Simulation summary

formula & case & method & remark & bond length O-C [Å] & bond length O-Mo (to the surface) [Å] & height above the adsorbate-free surface's top heavy atom [Å] \\
\hline
bare Mo(110) surface & O atom (in C5O5W; bonded to C, and to Mo of the surface) of the adsorbed product of the step W(CO)6 → W(CO)5* + CO*, coverage 0.89 per nm² & r²SCAN+rVV10 & the product may have lower forms & 1.29 & 2.08 & 2.2 \\